rev-vdW-DF2 run on CdSnO₂ (P4mm), at 3 GPa finished: cell volume per atom = 15.9 Å3/atom
DFT (PBEsol) run on ordered Ge₀.₁₂₅Sn₀.₈₇₅ (P4̄3m), +1.6% uniaxial strain along [110] finished: cell volume per atom = 33.3 Å3/atom